Calculated properties

According to PBEsol, orthorhombic Cd2Be2S3Se (space group Pmm2) has a heat of formation of -0.74 eV atom⁻¹.
According to BEEF-vdW, monoclinic Ti2HgI2Br2 (space group C2/m) (remark: doubtful: it relaxed to a cell whose proportions differ from the given one's by over 8%) has a heat of formation of -0.91 eV atom⁻¹.
At the PBEsol level, tetragonal Rb2MgGeTe4 (space group I-42m) (+1.6% equibiaxial strain in (100), other strain components zero) shows a lowest zone-center optical phonon frequency (negative if imaginary) of 43.07 cm^-1.
At the PBEsol level, tetragonal TiSiC2 (space group P-4m2) shows a heat of formation of -0.04 eV atom⁻¹.
According to HSE06, triclinic RbAuSeSO8 (space group P1) has a heat of formation of -1.00 eV atom⁻¹.
At the HSE06 level, hexagonal In2O3 (indium oxide) (space group P63/mmc) (P = 2 GPa) shows a calculated direct gap Eg,dir of 2.756 eV. As measured, In2O3 (cubic, Ia-3) at ambient pressure has a band gap of 2.8 eV (direct).
According to r²SCAN+D3(BJ)-ATM, tetragonal ZrAgGa (space group I4mm) has a heat of formation of -0.27 eV atom⁻¹.
At the PBEsol level, rhombohedral LuScB2O6 (space group R-3) shows a calculated direct gap Eg,dir of 4.488 eV.
At the DD-RSH-CAM level, rhombohedral NaLi2BiCl6 (space group R3) shows a calculated band-gap energy of 6.36 eV.
According to PBEsol, tetragonal CaCrMnP2 (space group I-4m2) has a net magnetization of 0.60 μB/atom.
At the LDA level, monoclinic At2Cl (space group C2) shows a me* of 0.56 mₑ.
At the B1WC level, monoclinic Al8P5Sb3 (space group Pm) (+0.75% equibiaxial strain in (010)) shows a calculated direct gap Eg,dir of 1.227 eV.
At the PBEsol level, tetragonal TaV2Mo5 (space group I4/mmm) shows a density of states within about 0.2 eV of the Fermi energy of 0.547 states/eV per atom, a shear modulus (VRH average) of 100.5 GPa, a Young's modulus (Voigt–Reuss–Hill average) of 266.2 GPa, an elastic stiffness c11 of 374.9 GPa, an elastic stiffness c12 of 218.8 GPa and an elastic stiffness c13 of 159.7 GPa.
According to BLYP, tetragonal Ta7Pt (space group I4/mmm) (uniaxially strained by -0.5% along [100]) has a calculated band-gap energy of 0.00 eV.
At the BEEF-vdW level, LaAg2Pt3 (space group Cmmm) shows a calculated band-gap energy of 0.00 eV.
According to PBEsol, orthorhombic MgZnO2 (space group C222) (remark: without LO-TO splitting) has a highest-frequency Γ mode without LO–TO splitting of 581 cm^-1.